Calculated properties

- TiPdNiGa (F4̄3m): vdW-DF3-opt1 (remark: without LO-TO splitting) top zone-centre optical mode 224 1/cm
- La3YAu4Pb4 (C2/m): HSE06 theoretical Eg 0.00 eV
- HfZr₅C₆ (C2/m), +0.75% (100) biaxial strain: r²SCAN DOS near EF (about ±0.4 eV) 0.140 states/eV per atom, strain-induced change in total energy 2.287 meV atom⁻¹, average in-plane normal stress (+ tensile, − compressive) 3.795 GPa
- PbCdSe₂ (P3m1): PET-MAD-S 1.6 (machine-learned potential) (remark: without LO-TO splitting) top zone-centre optical mode 172 1/cm